DFT results

Compound	Space group	Case	Method	Remark	Result	experimental value
tetragonal ordered ScTe0.5S0.5	P4/mmm	-	PET-OMAD-S (machine-learned potential)	without LO-TO splitting	ω_max(Γ) 302 1/cm	-
tetragonal NiMnP	P4/nmm	-	MACE-MPA-0 (machine-learned potential)	-	C44 66.99 GPa; Poisson's ratio (Hill) 0.277; speed of sound (longitudinal, polycrystalline) 5.720 km s⁻¹; transverse sound velocity vt of the polycrystalline aggregate 3.175 km s⁻¹; Debye temperature from elastic constants 466.4 K	-
Pd6SbTe2	I4mm	+0.5% biaxial strain in the (001) plane	PBEsol	-	calculated electronic band gap 0.00 eV	-
tetragonal RhYP	I4_1md	-	LDA	doubtful: it includes the strain energy of another functional's geometry	ΔEf -1.33 eV/atom	-
RuPtCoAl3	P4mm	-3% biaxial strain in the (001) plane	r2SCAN	-	net magnetization 0.07 Bohr magnetons per atom	-
Ag8Cd	I4/mmm	-	r2SCAN	-	density ρ 10.23 g/cm^3; average nearest-neighbour interatomic distance 2.901 Å; a-axis lattice constant 8.766 Å; c lattice constant 4.119 Å; average distance from the Cd site to its 12 nearest neighbors 2.930 Å	-
LiLa2OsO6	P21/c	-	BEEF-vdW	doubtful: it includes the strain energy of another functional's geometry	ΔEf -2.52 eV/atom	-
orthorhombic PdPtCo2	Pmmm	-	PET-OMat-S (machine-learned potential)	-	modulus of rigidity (Hill average) 88.76 GPa; Young's modulus (Voigt–Reuss–Hill average) 222.2 GPa; Poisson's ratio (Hill) 0.252; speed of sound (longitudinal, polycrystalline) 4.532 km s⁻¹; transverse sound velocity vt of the polycrystalline aggregate 2.611 km s⁻¹; Debye temperature from elastic constants 363.7 K	-
orthorhombic Bi2TaYO8	Imm2	-	SevenNet-0 (machine-learned potential)	-	modulus of rigidity (Hill average) 51.92 GPa; Young's modulus (Voigt–Reuss–Hill average) 136.9 GPa; highest zone-center phonon frequency of the computed cell 719.1 1/cm; Poisson's ratio (Hill) 0.319; speed of sound (longitudinal, polycrystalline) 5.046 km s⁻¹; transverse sound velocity vt of the polycrystalline aggregate 2.604 km s⁻¹	-
trigonal Sn7Ge4C	P3m1	-	PBEsol	-	ΔEf 0.39 eV/atom	-
triclinic Zr4N4AtI3	P-1	-	rev-vdW-DF2	-	average volume per atom 24.6 Å³/atom	-
Zn5MnPt6	Immm	-	HSE06	not the ground state	net magnetization 0.39 Bohr magnetons per atom	-
wurtzstannite HgCu2GeS4	-	+0.75% equibiaxial strain in (010)	PBEsol	doubtful: the gap is so narrow that the bands may be crossed or inverted	calculated minimum direct energy gap 0.058 eV	unstrained HgCu2GeS4 (high-temperature orthorhombic, Pmn21): band gap 1.6 eV
triclinic Mn4CdMgS2Se4	P1	-	MACE-MPA-0 (machine-learned potential)	not the ground state	lowest optical phonon frequency at Γ (imaginary shown as negative) 41.51 1/cm	-
ZnSiO3	Amm2	on the lattice of ZnGeO3	HSE06	-	calculated electronic band gap 4.52 eV	-
L10 MnRh	P4/mmm	on the lattice of VRh	PBEsol	-	density of states within about 0.2 eV of the Fermi energy 1.469 states/eV per atom; average vF 3.464 10⁵ m/s; spin polarisation near the Fermi level 13.98 %; max. atomic spin moment ms 2.857 Bohr magnetons	unstrained MnRh (tetragonal CuAu (L1_0) type, P4/mmm): ordered moment 2.3 μB (for Mn, 77 K, neutron diffraction)